DFT results

Task: estimate the DFT-LDA result for a bilayer of MoSiGeN4 (N-Ge-N-Mo-N-Si-N from the bottom) on WSi2N4 in AbBcBbA AcCbCcA stacking (stacking sequence read from the bottom up, capital letters denote anions, lattice-matched by strain) (remark: not checked against measurements).
Answer: energy relative to AbBcBbA BaAcAaB stacking 63.12 meV per unit cell, interlayer spacing between the facing atomic planes 3.553 Å and electrostatic potential step (vacuum above minus below) 550.1 mV